* N substituting for O, with H added, near the a-SiO<sub>2</sub>/a-InGaZnO<sub>4</sub> interface, 1.3 Å into the amorphous InGaZnO4 from interface 1: r²SCAN (remark: one site in one model; not checked against measurements) binding energy versus interstitial H 6.0 Å into amorphous InGaZnO<sub>4</sub>, positive if bound, n-type limit with E<sub>F</sub> at the a-InGaZnO<sub>4</sub> CBM 1.33 eV